Calculated properties

At the r2SCAN+rVV10//rev-vdW-DF2 level, C2H5/Rh(111) (remark: the same calculation in rev-vdW-DF2 missed its lab check; the slab's lower magnetic state isn't used) shows a formation energy referenced to gas-phase CH4 and H2 of 0.95 eV. At the scalar-relativistic Hartree-Fock level, an isolated pair of neutral P atoms (lowest electronic state found, head-on collision, by centre-of-mass energy) (remark: not checked against measurements) shows an apsis of the collision at 1000 eV of 0.4182 Å and an apsis of the collision at 3000 eV of 0.2515 Å. According to transition-state theory on HSE06-D3(BJ)//r2SCAN+rVV10, the reaction PH2(tBu) → PH(tBu)* + H* (PH2(tBu) = (tert-butyl)phosphine) on OH-terminated amorphous Al2O3 (7.2 OH nm⁻²) (supercell area 1.11 nm², p_gas = 10 Pa) (remark: r2SCAN+rVV10 missed its lab check on sticking probabilities; one patch of a glass that a learned potential made; the product can fall back, so it assumes a further step that takes 1 s; the slab has a lower form; with estimated vibrations) has a base-10 logarithm of the per-site net rate in s⁻¹ at 150 °C, assuming no competing reactions of -29.6, a base-10 logarithm of the per-site net rate in s⁻¹ at 250 °C, assuming no competing reactions of -26.5, a base-10 logarithm of the per-site net rate in s⁻¹ at 350 °C, assuming no competing reactions of -24.4 and a base-10 logarithm of the per-site net rate in s⁻¹ at 450 °C, assuming no competing reactions of -22.8. According to r2SCAN+rVV10//rev-vdW-DF2, the reaction Ru(chd)* + O* → Ru* + cyclo[CH(O)CH2CH2CHCHCH]* on Ru(10-15) (chd: 1,3-cyclohexadiene) (remark: the same calculation in rev-vdW-DF2 missed its lab check; the barrier may be too low, as DFT didn't follow the whole path; the barrier may be far too high, as the path may not begin at the reactant's lowest pose; only an estimate, as no saddle converged) has a transition-state energy relative to the separately adsorbed reactants of 2.04 eV. At the transition-state theory on optB88-vdW//r2SCAN+rVV10 level, the reaction Hf(NMe2)4 → Hf(NMe2)3* + NMe2* (Hf(NMe2)4 = tetrakis(dimethylamido)hafnium) at a full inhibitor layer of (dimethylamino)trimethylsilane (bound by SiMe3(NMe2) + H* → SiC3H9* + C2H7N; 2.7 per nm²), less one molecule per cell, on amorphous MoO3 with 4.1 OH per nm² (a model of molybdenum's native oxide) (1.46 nm² cell, gas at 10 Pa) (remark: not checked against measurements; from a constrained structure, not a true saddle; its electronic state is in doubt; one patch of a glass that a learned potential made; the product can fall back, so it assumes a further step that takes 1 s; with estimated vibrations) shows a base-10 logarithm of the per-site net rate in s⁻¹ at 150 °C, assuming no competing reactions of -4.6, a base-10 logarithm of the per-site net rate in s⁻¹ at 250 °C, assuming no competing reactions of -4.3 and a base-10 logarithm of the per-site net rate in s⁻¹ at 350 °C, assuming no competing reactions of -6.1. According to DFT (r2SCAN), V_O containing one H in a-Ga2O3 (charge state -1, H bonded to Ga (1.57 Å), closest O 2.38 Å away from H) (remark: a learned potential made the glass; this method's wavenumbers just missed their lab check) has a maximum harmonic vibrational wavenumber of H of 1913 cm⁻¹ and a Bader atomic charge of H of -0.46 e. At the rev-vdW-DF2//r2SCAN+rVV10 level, InCl3 adsorbed on Cl-terminated Si(100)-(2×1) with one Cl per dimer atom (undissociated, 0.85 molecules/nm²) (remark: not checked against measurements; counts from the monomer, though the vapour can be largely dimers) shows an adsorbate binding energy Eb (more negative = stronger binding) of -0.42 eV. According to optB86b-vdW on r2SCAN geometries, Mn migration by the vacancy mechanism in WC [P-6m2] (on W's site, paired with a vacancy of W) has a magnetic moment of Mn at the transition state of 0.9 Bohr magnetons. At the PBEsol + Boltzmann transport level, tetragonal tin monophosphide (remark: the same calculation in r2SCAN missed its lab check) shows a phonon-limited electrical resistivity along a at 295 K of 5.50 μΩ·cm, an electron-phonon resistivity at 295 K along [001] of 27.9 μΩ·cm and an orientationally averaged phonon-limited resistivity at 295 K of 7.51 μΩ·cm. According to r2SCAN+rVV10, the band of the bend of OH bonded to two Hf (the lower in wavenumber of 2 such; 2 modes per cell) at the reacting site before the step OH* + EtSH → SEt* + H2O on hydroxyl-terminated monoclinic HfO2(-111) with 2.3 terminal and 2.3 bridged OH per nm² (simulation cell of 1.3 nm²) (remark: such values missed their lab check in r2SCAN+rVV10) has an intensity-weighted average harmonic wavenumber of 936 cm⁻¹ and a harmonic vibrational frequency upon H-to-D isotopic substitution of 679 cm⁻¹. According to r2SCAN ΔSCF on r2SCAN+rVV10 geometries, a Cl atom (in Cl3Hf; bonded to Hf, and to Y of the surface) of the adsorbed product of the step O-H* + HfCl4 → O-HfCl3* + HCl on hydroxylated cubic bixbyite Y2O3(111) (3.1 bridging OH/nm²) (adsorbed at a surface density of 0.52 × 10¹⁴ per cm²) (remark: its lab check passed, but had no case like this; the product may have lower forms) has a binding energy Eb of the chlorine 2p3/2 level with respect to the vacuum level of the surface without adsorbates (calibrated to one measured line) of 202.83 eV. According to HSE06-D3(BJ)//r2SCAN+rVV10, the reaction In(CH3)2* → InCH3* + CH3* (decomposition of an adsorbed fragment; the group's CH3 moves to a surface Ga atom that is three or more bonds from its site, and its In atom bonds to a surface N atom that is two bonds from its site) at two bonded surface atoms (Ga-H and N-In(CH3)2) on otherwise clean GaN(10-10) (1.32 nm² cell) (remark: r2SCAN+rVV10 missed its lab check on barriers; the surface rearranged as it relaxed) has an activation energy of 0.13 eV and a ΔE‡_rev of 0.37 eV. According to scalar-relativistic LDA, an isolated neutral C–Ru atom pair (for the lowest-energy unrestricted determinant found) (remark: unlike r2SCAN's) has a net number of unpaired electrons at 0.15 Å of 0.00. According to transition-state theory on ωB97M-V//r2SCAN+rVV10, bis(2,4-dimethylpentadienyl)ruthenium adsorbed on a full inhibitor layer of acetylacetone (enol) (bound by Hacac + NH2* → C5H7O2* + NH3; 3.4 per nm²), less one molecule per cell, on amorphous Si3N4, surface groups: 4.3 NH2/nm² + 4.3 NH/nm² (supercell area of 1.16 nm²) (remark: not checked against measurements; one patch of a glass that a learned potential made; the slab has a lower form; with estimated vibrations) has an Arrhenius activation energy for molecular desorption (250 °C) of 0.86 eV, a decadic logarithm of the molecular desorption rate constant in s⁻¹ at 150 °C of 8.7, a decadic logarithm of the molecular desorption rate constant in s⁻¹ at 250 °C of 10.7 and a decadic logarithm of the molecular desorption rate constant in s⁻¹ at 350 °C of 12.0. At the CCSD(T)//PBE0-D3(BJ) level, the gas-phase reaction Ge(NMe2)4 → GeH(NMe2)3 + MeN=CH2 (remark: not checked against measurements) shows an enthalpy of reaction at 298 K of 114.4 kJ mol⁻¹. According to r2SCAN+rVV10, bis(diethylamino)silane adsorbed on a full inhibitor layer of butanethiol (bound by BuSH → C4H9S* + ½ H2; 5.9 per nm²) on clean Mo(110) (supercell area of 1.54 nm²) (remark: not checked against measurements) has an adsorption energy for molecular (undissociated) adsorption, negative if favorable of -0.52 eV. At the LAK on r2SCAN geometries level, an O atom (bonded to 2 In and 2 Zn at 2.11 to 2.19 Å) in amorphous In-Zn oxide (In:Zn = 1:2) (defect-free, quenched sample 2) (remark: such values missed their lab check; a learned potential made the glass) shows a NQCC C_Q for ¹⁷O of -3.31 MHz. According to DFT (r2SCAN), an O atom (bonded to 4 In; 3.51 Å from the defect) at interstitial H (charge +1; as a hydroxyl; nearest metals Zn at 2.2 Å, In at 2.5 Å, In at 2.6 Å, In at 2.7 Å and In at 2.9 Å) in a-InGaZnO (In:Ga:Zn = 10:1:1) (remark: such values missed their lab check; a learned potential made the glass) has a NQCC C_Q for ¹⁷O of 0.97 MHz and a ηQ of 0.72. According to CCSD(T)//ωB97X-D3(BJ), dissociative electron capture by gaseous GaHF2 to give GaF2 + H⁻ (remark: not checked against measurements) has a thermochemical threshold Eth(0 K) of 2.74 eV. According to ωB97X-D3(BJ), the gas-phase reaction Ru(C2H5)Cp(CO)2 + SiCl(OSiH3)3 → RuCpCl(CO)2 + Si(OSiH3)3(CH2CH3) (second reactant: a molecular model of a chloride; surface modeled: silica) has a length of the first reactant's ruthenium–carbon bond undergoing reaction of 2.13 Å, a Ru–C Mayer bond order in the first reactant (reacting bond) of 0.91, an atomic charge of Ru in the first reactant from Hirshfeld population analysis of 0.33 e, an internuclear distance of the reacting Si–Cl bond in the second reactant of 2.06 Å, a Mayer bond order of the second reactant's reacting silicon–chlorine bond of 1.12 and a Hirshfeld charge of the reacting Si atom in the second reactant of 0.57 e. According to B3LYP-D4/C-PCM, Hf–O bond cleavage by H3PO4 in the hafnium silicate cluster model Hf(OH)3-OSi(OH)3 in aqueous solution (3 additional explicit H₂O, etchant at 1 mol L⁻¹, path starting with binding of the new group at the metal center) (remark: this method missed its lab check; the metal has fewer neighbors than in many solids, so may react far more easily than its film; the metal may hold too few waters; ωB97M-V's barriers on metals are below measured ones; forms with a further bridge, which can be much lower, were left out) has a free-energy increase ΔG at 25 °C between the two states identified by ωB97M-V as setting the barrier of 45.6 kJ mol⁻¹. According to DD-RSH-CAM, Si substituting for Al (Si_Al) in YAl3N4 [Cm] (ordered alloy, Wyckoff position 2a, coordinated by 4 N at an average distance of 1.96 Å) (remark: this method missed its lab check) has a maximum stable charge state of 1 e and a lowest stable charge state of -1 e. At the DFT (PBEsol) level, wurtzite Al0.75Sc0.25N with Si on 6.25% of the cation sites and compensating vacancies on 2.08% of the cation sites ((0001) film at 0% biaxial strain, one quasi-random Al32Sc12Si3N48 cell) (remark: the same calculation in r2SCAN+rVV10 missed its lab check) shows a high-frequency dielectric constant perpendicular to the c axis of 5.21 and an ion-clamped dielectric constant parallel to c of 5.49. At the r2SCAN on r2SCAN+rVV10 geometries level, intact adsorbed tBuCOOH on bare Cu(111) (coverage 1.14 per nm²) shows a Φ (with adsorbate) of 3.86 eV.